DFT results

formula & space group & system & method & average interatomic distance between the defect's C nearest to N and its 3 neighbouring N atoms [Å] & d(C–C) at the defect [Å] \\
\hline
β-Si3N4 & P63/m & C on N's site next to C on Si's site, charge 0, Cs symmetry & RPBE at r²SCAN's lattice & 1.542 & 1.546 \\